(110)-oriented Sc4TiAs5 surface in I4/m, No. 87, 11.9 Å thick film
functional: r²SCAN
density of states within about 0.2 eV of the Fermi level: 0.299 states/eV per atom